DFT results

Crystal & System & Theory & Remark & Result \\
\hline
gaseous Ir(MeCp)(CO)2⁺ & doublet, cation of: dicarbonyl(methylcyclopentadienyl)iridium & ωB97X-D3(BJ) & - & ZPE 3.552 eV \\
gaseous ReO2H⁺ & doublet, cation of: hydridodioxorhenium & ωB97X-D3(BJ) & - & ZPE 0.379 eV \\
gaseous SeO2Cl & name: chlorodioxoselenium & ωB97X-D3(BJ) & - & ZPE 0.191 eV \\
gaseous TeO2Br & name: bromodioxotellurium & ωB97X-D3(BJ) & - & ZPE 0.146 eV \\
gaseous IrO & name: iridium monoxide & ωB97X-D3(BJ) & a ground state's spin is unsure & ZPE 0.062 eV; harmonic wavenumber (ωe) 1001 1/cm \\
gaseous SnH3Me⁻ & doublet, anion of: trihydrido(methyl)tin & ωB97X-D3(BJ) & the ion is at best metastable & ZPE 1.371 eV; min. harmonic vib. freq. 94 1/cm; highest harmonic vibrational frequency 3130 1/cm \\
gaseous BMe2⁻ & singlet, anion of: dimethylboron & ωB97X-D3(BJ) & - & ZPE 1.972 eV \\
gaseous SiH3OO⁺ & triplet, cation of: silylperoxyl radical & ωB97X-D3(BJ) & the ion is at best metastable & ZPE 0.821 eV; min. harmonic vib. freq. 54 1/cm; highest harmonic vibrational frequency 2389 1/cm \\
gaseous AlH(SiMe3)⁺ & singlet, cation of: hydrido(trimethylsilyl)aluminium & ωB97X-D3(BJ) & - & ZPE 3.227 eV \\
gaseous InMe(NiPr2)⁺ & singlet, cation of: (diisopropylamido)(methyl)indium & ωB97X-D3(BJ) & - & ZPE 6.312 eV \\
gaseous GeF2(OH)⁺ & singlet, cation of: difluoro(hydroxo)germanium & ωB97X-D3(BJ) & - & ZPE 0.515 eV; min. harmonic vib. freq. 211 1/cm; highest harmonic vibrational frequency 3744 1/cm \\
gaseous HfCp(OH)3⁻ & doublet, anion of: (cyclopentadienyl)trihydroxohafnium & ωB97X-D3(BJ) & the ion is at best metastable & ZPE 3.342 eV \\